SiO$_{2}$ (amorphous, Si-CH$_{3}$ coverage 4.1 nm⁻²), C atom (in a molecule with no bond to the surface; bonded to 3 H and Hf) of intact adsorbed Hf(MeCp)2Me(OMe), coverage 0.69 per nm²
functional: r²SCAN on r²SCAN+rVV10 geometries
remark: one small patch, and a learned potential made the glass
Bader effective charge of carbon in the ground state: -0.41 e

Si(100)-(2×1) with the dangling bond of every dimer atom saturated by one Cl, C atom (in CH3Zn; bonded to 3 H and Zn) of reacted ZnMe2 (split into CH3ClZn (with Cl from the slab, with no bond to the surface) and CH3 (on Si)), coverage 0.85 per nm²
functional: r²SCAN on r²SCAN+rVV10 geometries
remark: other products may be lower
Bader effective charge of carbon in the ground state: -0.29 e
Q$_{Bader}$ of C (final state, incl. core-hole charge): -1.20 e
core-hole-induced increase in the adsorbate's Bader electron count (overestimates CT): 0.23

4H-SiC (P6$_{3}$mc), N$_{C}$–C$_{Si}$ complex, 4H polytype, charge -1, on the Si site with 4 C at 1.88 to 1.89 Å and the C site with 4 Si at 1.88 to 1.90 Å, atom: C with 3 C at 1.61 to 1.62 Å, part of the defect
functional: r2SCAN
ground-state partial charge on carbon from Bader analysis: -0.30 e

hydroxyl-covered monoclinic HfO$_{2}$($\bar{1}$11) with OH densities of 2.3 nm⁻² (terminal) and 2.3 nm⁻² (bridging), C atom (in C11H19O2; bonded to H and 2 C) of reacted 2,2,6,6-tetramethyl-3,5-heptanedione (enol) (split into C11H19O2 (on Hf) and H (on O)), coverage 0.57 per nm²
functional: r²SCAN on r²SCAN+rVV10 geometries
remark: other products may be lower
Bader effective charge of carbon in the ground state: 0.01 e
Q$_{Bader}$ of C (final state, incl. core-hole charge): -1.27 e
core-hole-induced increase in the adsorbate's Bader electron count (overestimates CT): 0.14